DFT results

According to r²SCAN, orthorhombic LaYInSn (Amm2, No. 38) has an electron occupation of the 5d subshell per lanthanum atom of 2.2, an occupied La 5d band centre relative to E_F of -1.63 eV, an electron occupation of the 4f subshell per lanthanum atom of 0.1, an occupied La 4f band centre relative to E_F of -1.33 eV, an electron occupation of the 4d subshell per yttrium atom of 1.8 and an occupied Y 4d band centre relative to E_F of -1.57 eV.
At the r²SCAN level, rhombohedral MgAuAl4Ge2 (R-3m, No. 166) shows an electron occupation of the 5d subshell per gold atom of 9.5, an occupied Au 5d band centre relative to E_F of -6.57 eV, an electron occupation of the 3p subshell per aluminum atom of 2.1, an occupied Al 3p band centre relative to E_F of -4.36 eV, an electron occupation of the 4s subshell per germanium atom of 1.4 and an occupied Ge 4s band centre relative to E_F of -8.67 eV.
At the r²SCAN level, Cu2AuZn5 (Fmmm) shows an electron occupation of the 3d subshell per copper atom of 9.8, an occupied Cu 3d band centre relative to E_F of -3.46 eV, an electron occupation of the 5d subshell per gold atom of 9.8, an occupied Au 5d band centre relative to E_F of -5.57 eV, an electron occupation of the 3d subshell per zinc atom of 10 and an occupied Zn 3d band centre relative to E_F of -7.98 eV.
At the r²SCAN level, orthorhombic BaCdV2O7 (Pnma, No. 62) shows an electron occupation of the 5p subshell per barium atom of 5.9, a normalized first moment of the occupied Ba 5p projected density of states about the VBM of -9.88 eV, an electron occupation of the 4d subshell per cadmium atom of 9.9, a normalized first moment of the occupied Cd 4d projected density of states about the VBM of -6.15 eV, an electron occupation of the 3d subshell per vanadium atom of 3.0 and a normalized first moment of the occupied V 3d projected density of states about the VBM of -2.92 eV.
At the r²SCAN+rVV10 level, CsLi2Sb (Pmmn) shows an electron occupation of the 5p subshell per cesium atom of 6.0, a normalized first moment of the occupied Cs 5p projected density of states about the VBM of -9.73 eV, an electron occupation of the 5s subshell per antimony atom of 1.7, a normalized first moment of the occupied Sb 5s projected density of states about the VBM of -8.01 eV, an electron occupation of the 5p subshell per antimony atom of 4.9 and a normalized first moment of the occupied Sb 5p projected density of states about the VBM of -1.15 eV.
According to r²SCAN+rVV10, rhombohedral HgMnTe2 (R3m, No. 160) has an electron occupation of the 5p subshell per tellurium atom of 4.5 and an occupied Te 5p band centre relative to E_F of -3.05 eV.
At the r²SCAN level, monoclinic Pd8B2Sb (C2/m, No. 12) shows an electron occupation of the 4d subshell per palladium atom of 9.3, an occupied Pd 4d band centre relative to E_F of -3.10 eV, an electron occupation of the 2p subshell per boron atom of 2.3, an occupied B 2p band centre relative to E_F of -4.41 eV, an electron occupation of the 5s subshell per antimony atom of 1.5 and an occupied Sb 5s band centre relative to E_F of -10.30 eV.
According to r²SCAN, orthorhombic Hf2RuSi2 (Immm, No. 71) has an electron occupation of the 5d subshell per hafnium atom of 3.1, an occupied Hf 5d band centre relative to E_F of -2.48 eV, an electron occupation of the 4d subshell per ruthenium atom of 7.4, an occupied Ru 4d band centre relative to E_F of -2.91 eV, an electron occupation of the 3p subshell per silicon atom of 2.9 and an occupied Si 3p band centre relative to E_F of -3.98 eV.
According to r²SCAN+U, triclinic NiCr2O6 (P-1, No. 2) has an electron occupation of the 3d subshell per nickel atom of 8.1, a normalized first moment of the occupied Ni 3d projected density of states about the VBM of -2.90 eV, an electron occupation of the 3d subshell per chromium atom of 3.9, a normalized first moment of the occupied Cr 3d projected density of states about the VBM of -4.10 eV, an electron occupation of the 2p subshell per oxygen atom of 4.8 and a normalized first moment of the occupied O 2p projected density of states about the VBM of -3.65 eV.
According to r²SCAN+rVV10, monoclinic Ag3Sn2GeTe6 (C2/m, No. 12) has an electron occupation of the 4d subshell per silver atom of 9.9, an occupied Ag 4d band centre relative to E_F of -4.30 eV, an electron occupation of the 5s subshell per tin atom of 1.6, an occupied Sn 5s band centre relative to E_F of -6.80 eV, an electron occupation of the 5p subshell per tin atom of 2.1 and an electron occupation of the 4s subshell per germanium atom of 1.8.
According to r²SCAN+rVV10, triclinic C16H17ClO (P-1, No. 2) has an electron occupation of the 2p subshell per carbon atom of 2.9, a normalized first moment of the occupied C 2p projected density of states about the VBM of -4.94 eV, an electron occupation of the 1s subshell per hydrogen atom of 0.7, a normalized first moment of the occupied H 1s projected density of states about the VBM of -5.39 eV, an electron occupation of the 2p subshell per oxygen atom of 4.6 and a normalized first moment of the occupied O 2p projected density of states about the VBM of -3.62 eV.
At the r²SCAN+rVV10 level, Sr6Bi2AsN (P21/c) shows an electron occupation of the 4p subshell per arsenic atom of 5.0, a normalized first moment of the occupied As 4p projected density of states about the VBM of -1.02 eV, an electron occupation of the 2p subshell per nitrogen atom of 4.9 and a normalized first moment of the occupied N 2p projected density of states about the VBM of -1.26 eV.
At the r²SCAN level, orthorhombic SrAuGa3 (Cmcm, No. 63) shows an electron occupation of the 5d subshell per gold atom of 9.6, an occupied Au 5d band centre relative to E_F of -5.23 eV, an electron occupation of the 4s subshell per gallium atom of 1.2, an occupied Ga 4s band centre relative to E_F of -6.32 eV, an electron occupation of the 4p subshell per gallium atom of 2.3 and an occupied Ga 4p band centre relative to E_F of -3.28 eV.
At the r²SCAN+rVV10 level, orthorhombic Rb2OSeCl4 (Cmcm, No. 63) shows an electron occupation of the 4p subshell per rubidium atom of 6.0, a normalized first moment of the occupied Rb 4p projected density of states about the VBM of -8.61 eV, an electron occupation of the 2p subshell per oxygen atom of 4.7, a normalized first moment of the occupied O 2p projected density of states about the VBM of -2.59 eV, an electron occupation of the 4p subshell per selenium atom of 2.3 and a normalized first moment of the occupied Se 4p projected density of states about the VBM of -4.59 eV.
At the r²SCAN level, tetragonal Ir2NbGa (I4/mmm, No. 139) shows an electron occupation of the 5d subshell per iridium atom of 7.9, an occupied Ir 5d band centre relative to E_F of -3.65 eV, an electron occupation of the 4d subshell per niobium atom of 4.1, an occupied Nb 4d band centre relative to E_F of -3.95 eV, an electron occupation of the 4s subshell per gallium atom of 1.1 and an occupied Ga 4s band centre relative to E_F of -8.27 eV.
At the r²SCAN level, cubic NaSrRhH6 (F-43m, No. 216) shows an electron occupation of the 4d subshell per rhodium atom of 8.4, a normalized first moment of the occupied Rh 4d projected density of states about the VBM of -0.87 eV, an electron occupation of the 1s subshell per hydrogen atom of 1.3 and a normalized first moment of the occupied H 1s projected density of states about the VBM of -1.64 eV.
At the r²SCAN level, orthorhombic RhPdSn2 (Pmc21, No. 26) shows an electron occupation of the 5p subshell per tin atom of 2.5 and an occupied Sn 5p band centre relative to E_F of -3.32 eV.
According to r²SCAN+rVV10, monoclinic C10H8CaO11Zn (P2/c, No. 13) has an electron occupation of the 2p subshell per oxygen atom of 4.8 and a normalized first moment of the occupied O 2p projected density of states about the VBM of -3.28 eV.
According to r²SCAN+rVV10, tetragonal Na2Ni(NH3)2(NH2)4 (I4/m, No. 87) has an electron occupation of the 3d subshell per nickel atom of 8.6, a normalized first moment of the occupied Ni 3d projected density of states about the VBM of -0.89 eV, an electron occupation of the 2p subshell per nitrogen atom of 4.4, a normalized first moment of the occupied N 2p projected density of states about the VBM of -5.19 eV, an electron occupation of the 1s subshell per hydrogen atom of 0.5 and a normalized first moment of the occupied H 1s projected density of states about the VBM of -7.60 eV.
According to r²SCAN, tetragonal Rh2MoO6 (P42/mnm, No. 136) has an electron occupation of the 4d subshell per rhodium atom of 7.2, an occupied Rh 4d band centre relative to E_F of -2.99 eV, an electron occupation of the 4d subshell per molybdenum atom of 3.4, an occupied Mo 4d band centre relative to E_F of -5.52 eV, an electron occupation of the 2p subshell per oxygen atom of 4.8 and an occupied O 2p band centre relative to E_F of -4.83 eV.
According to r²SCAN, rhombohedral MgZnIn2 (R-3m, No. 166) has an electron occupation of the 3d subshell per zinc atom of 10, an occupied Zn 3d band centre relative to E_F of -7.68 eV, an electron occupation of the 5s subshell per indium atom of 1.5, an occupied In 5s band centre relative to E_F of -5.24 eV, an electron occupation of the 5p subshell per indium atom of 2.6 and an occupied In 5p band centre relative to E_F of -3.18 eV.
At the r²SCAN level, rhombohedral Y3HfCo8 (R3m, No. 160) shows an electron occupation of the 4d subshell per yttrium atom of 2.4, an occupied Y 4d band centre relative to E_F of -2.51 eV, an electron occupation of the 5d subshell per hafnium atom of 3.1, an occupied Hf 5d band centre relative to E_F of -2.55 eV, an electron occupation of the 3d subshell per cobalt atom of 7.8 and an occupied Co 3d band centre relative to E_F of -2.32 eV.
According to r²SCAN, Pd5AuAl6 (Cmmm) has an electron occupation of the 4d subshell per palladium atom of 9.4, an occupied Pd 4d band centre relative to E_F of -4.12 eV, an electron occupation of the 5d subshell per gold atom of 9.6, an occupied Au 5d band centre relative to E_F of -6.17 eV, an electron occupation of the 3p subshell per aluminum atom of 2.2 and an occupied Al 3p band centre relative to E_F of -4.46 eV.
At the r²SCAN+U level, monoclinic TlCoInF6 (C2/m, No. 12) shows an electron occupation of the 6s subshell per thallium atom of 1.9, a normalized first moment of the occupied Tl 6s projected density of states about the VBM of -3.59 eV, an electron occupation of the 6p subshell per thallium atom of 0.3, a normalized first moment of the occupied Tl 6p projected density of states about the VBM of -3.90 eV, an electron occupation of the 3d subshell per cobalt atom of 7.1 and a normalized first moment of the occupied Co 3d projected density of states about the VBM of -2.12 eV.